## CdZnSeS (space group P3m1), (10-10) surface plane
r2SCAN+rVV10 results
surface energy: 0.51 J/m2

## CuFeS2 (space group I-42d), (100) surface plane
r2SCAN+rVV10 results
surface energy: 0.85 J/m2

## Yb8Si11 (space group Imm2), (010) surface plane
r2SCAN+rVV10 results
surface energy: 1.24 J/m2

## CsKCu4Si2 (space group P63/mmc), (0001) surface
r2SCAN+rVV10 results
surface energy: 0.43 J/m2

## Mo5SiB2 (space group I4/mcm), (110) surface
r2SCAN+rVV10 results
surface energy: 3.39 J/m2

## Ba2ThC6 (space group C2/c), (100) surface plane
r2SCAN+rVV10 results
surface energy: 0.62 J/m2

## Pt2Hg (space group Fd-3m), (111) surface plane, another cut
PBE results
remark: perhaps lowered by a distortion
surface energy: 0.58 J/m2

## WC-type ZrTe, (10-11) surface plane
PBE results
surface energy: 1.01 J/m2

## CsAu3Sn4 (space group P-3m1), (0001) surface plane, another cut
r2SCAN results
surface energy: 0.50 J/m2

## RbOH (space group Cmc2_1), (010) surface plane
r2SCAN+rVV10 results
surface energy: 0.22 J/m2

## SrCaPdO3 (space group Imm2), (001) surface plane
r2SCAN+rVV10 results
surface energy: 1.01 J/m2

## La2LuMg (space group Fm-3m), (100) surface plane
r2SCAN results
surface energy: 0.93 J/m2

## AcInSi (space group Imma), (101) surface plane
r2SCAN results
surface energy: 0.78 J/m2

## Ca6AlSbO2 (space group P4/mmm), (102) surface plane
r2SCAN results
surface energy: 0.87 J/m2

## KLiIr4Si4 (space group P4/mmm), (001) surface plane, another cut
PBE results
surface energy: 0.52 J/m2

## Ni3Be (space group Pm-3m), (100) surface
PBE results
surface energy: 2.05 J/m2